DFT-HSE06 gives neutral antisite Ag on the Au sublattice (next to 1 Ag, 1 Pd and 6 Sn) in Pd$_{3}$Au$_{4}$AgSn$_{8}$ (P$\bar{3}$m1) (vs. pure elements, 48 atoms/cell) (remark: doubtful: it includes the strain energy of another functional's geometry) an energy of formation of 0.53 eV.

r²SCAN+SOC predicts that neutral antisite In on the Bi sublattice (site 1 of 2) in Ni$_{2}$InBi (P$\bar{6}$m2) (vs. pure elements, 36 atoms/cell) has an energy of formation of -0.63 eV.

DFT-r2SCAN gives a neutral H monovacancy (10-fold site) in NaCaLuH$_{6}$ (P$\bar{6}$) (vs. pure elements, 27 atoms/cell) an energy of formation of 1.41 eV.

DFT-PBEsol gives neutral antisite Ge on the Sn sublattice (next to 1 Si and 3 Sn) in Sn$_{3}$Ge$_{7}$Si$_{2}$ (P3m1) (vs. pure elements, 36 atoms/cell) an energy of formation of -0.33 eV.

DFT-HSE06 gives a neutral Cu interstitial in AgF3 (Im-3) (32-atom cell, F-rich) (remark: doubtful: it includes the strain energy of another functional's geometry) an energy of formation of -6.04 eV.

SOGGA predicts that a neutral F monovacancy (site 3 of 3) in CaCoF$_{5}$ (C2/c) (vs. pure elements, 28 atoms/cell) (remark: not the ground state; doubtful: it includes the strain energy of another functional's geometry) has an energy of formation of 2.43 eV.

r²SCAN-L predicts that neutral antisite Ni on the Ir sublattice in IrRh$_{2}$NiAl$_{4}$ (R$\bar{3}$m) (vs. pure elements, 32 atoms/cell) (remark: doubtful: it includes the strain energy of another functional's geometry) has an energy of formation of 0.76 eV.

DFT-PBEsol predicts that a neutral Cd monovacancy in ordered Cd$_{0.5}$Hg$_{0.25}$Zn$_{0.25}$Se (P$\bar{4}$m2) (vs. pure elements, 32 atoms/cell) has an energy of formation of 2.92 eV.

DFT-r2SCAN predicts that a neutral I interstitial in BeCu2I4 (I-42m) (35-atom cell, from the pure elements) has an energy of formation of 2.18 eV.

DFT-HSE06 predicts that a neutral Pd monovacancy in PdZn$_{5}$ (P$\bar{6}$2m) (36-atom cell, Pd-rich growth conditions) (remark: doubtful: it includes the strain energy of another functional's geometry) has an energy of formation of 2.21 eV.

HSE06+D3(BJ) predicts that neutral O in an interstitial position in Hf$_{3}$SnSe$_{8}$ (P2/m) (vs. pure elements, 24 atoms/cell) (remark: doubtful: it includes the strain energy of another functional's geometry) has an energy of formation of -1.72 eV.

WC gives a neutral Ge vacancy (next to 1 Si and 3 Sn) in Si8Ge3Sn5 (P1) (32-atom cell, from the pure elements) (remark: doubtful: it includes the strain energy of another functional's geometry) an energy of formation of 1.46 eV.

DFT-r2SCAN predicts that a neutral Y vacancy in Mg3Y3AgZn2 (P31m) (27-atom cell, from the pure elements) has an energy of formation of 2.81 eV.

DFT-r2SCAN gives a neutral V vacancy (next to 6 Ga and 6 V) in V5Ga3 (I-4m2) (32-atom cell, V-rich) an energy of formation of 1.82 eV.

DFT-r2SCAN gives a neutral Mn monovacancy in MnVSe$_{3}$ (Pm) (vs. pure elements, 30 atoms/cell) (remark: doubtful: it includes the strain energy of another functional's geometry) an energy of formation of 2.23 eV.

DFT-PBEsol predicts that a neutral Ni vacancy (site 1 of 4) in MnFePd2Ni4 (Pmm2) (32-atom cell, from the pure elements) has an energy of formation of 1.78 eV.

DFT-r2SCAN gives neutral antisite Ga on the Al sublattice (site 3 of 3) in GaAl$_{5}$P$_{6}$ (P$\bar{4}$m2) (vs. pure elements, 48 atoms/cell) an energy of formation of 0.45 eV.

DFT-HSE06 predicts that a neutral Ag monovacancy (site 3 of 4) in Ag$_{2}$Al (Cm) (36-atom cell, Al-rich growth conditions) (remark: doubtful: it includes the strain energy of another functional's geometry) has an energy of formation of 0.69 eV.

PET-OMat-S (machine-learned potential) gives a neutral Ni monovacancy (site 3 of 5) in Mn$_{3}$FeNi$_{12}$ (Cmmm) (vs. pure elements, 32 atoms/cell) an energy of formation of 1.81 eV.

r²SCAN-L predicts that a neutral Sc self-interstitial in Mg$_{2}$Sc$_{3}$Hf (P4/mmm) (vs. pure elements, 24 atoms/cell) (remark: doubtful: it includes the strain energy of another functional's geometry) has an energy of formation of 2.99 eV.

DFT-HSE06 gives neutral C in an interstitial position in Sr$_{2}$Ti$_{2}$O$_{5}$ (P4/mmm) (vs. pure elements, 36 atoms/cell) (remark: doubtful: it includes the strain energy of another functional's geometry) an energy of formation of 0.55 eV.

DFT-PBEsol predicts that a neutral Nb self-interstitial in Nb$_{5}$Ga$_{2}$Sb (I4/mcm) (vs. pure elements, 32 atoms/cell) has an energy of formation of 4.75 eV.

PET-OMAD-S (machine-learned potential) gives a neutral Bi monovacancy (next to 2 Bi and 10 In) in In$_{13}$Bi$_{3}$ (Amm2) (32-atom cell, Bi-rich growth conditions) (remark: doubtful: it relaxed to a cell whose proportions differ from the given one's by over 8%) an energy of formation of 0.37 eV.

optPBE-vdW predicts that a neutral Y monovacancy (site 2 of 2) in CaY$_{3}$Si$_{8}$ (P$\bar{4}$m2) (vs. pure elements, 48 atoms/cell) (remark: doubtful: it includes the strain energy of another functional's geometry) has an energy of formation of 2.80 eV.